1. ordered Zr0.5Ti0.5Se3 in P-1: GFN1-xTB (tight binding) calculated bandgap energy 0.30 eV
2. Ba2Pt (11-20) in R-3m, film 6.8 angstroms in thickness: HSE06 hybrid DFT calculated bandgap energy 0.00 eV